DFT results

We ran rVV10 on a sheet of TaMoS3Te (P2/m) (2 layers) and found that its work function is 5.83 eV.